Compound	Space group	Functional	Calculated VBM–CBM gap [eV]
molybdenum tantalum nitride (Mo4TaN4)	I4/m	HSE06	0.0